Simulation summary

N replacing O near the interface of an amorphous HfO2 layer on amorphous In2O3, z = 0.6 Å into amorphous In2O3, with z = 0 at interface 1
functional: TASK
remark: one site in one model; a metastable level in HSE06; the glass itself may hold the carrier; includes a wider rearrangement of the stack; an unsure charge correction; the same calculation in HSE06 missed its lab check
transition level above valence band of amorphous In2O3 (+5/+4): 1.56 eV